| Compound | Space group | Functional | Electrons per atom (filled shells, Sb 5p) | Band centre from the Fermi level (filled shells, Sb 5p) [eV] | Electrons per atom (filled shells, Te 5s) | Band centre from the Fermi level (filled shells, Te 5s) [eV] | Electrons per atom (filled shells, Te 5p) | Band centre from the Fermi level (filled shells, Te 5p) [eV] |
|---|---|---|---|---|---|---|---|---|
| YScSbTe | R3m | r2SCAN+rVV10 | 3.9 | -2.83 | 1.7 | -12.18 | 4.6 | -3.83 |